Compound; Space group; Method; Drude plasma frequency [eV]; vF,rms [×10⁵ m/s]; Product of resistivity and mean free path [×10⁻¹⁶ Ω m²]; ωp,min [eV]; Maximum plasma frequency [eV]; Product of bulk resistivity and mean free path (ρ0λ) along the optimal axis [×10⁻¹⁶ Ω m²]
Ca₃Pd₅In₆; Pmmn; r2SCAN; 4.05; 5.12; 16.8; 2.90; 5.10; 11.0